* orthorhombic Pb2BiAuTe2S3 [Pmmn, #59], absolute temperature 300 K: r²SCAN+rVV10 50% quantile of the κ_L-weighted phonon frequency distribution 42 1/cm, 90% quantile of the κ_L-weighted phonon frequency distribution 147 1/cm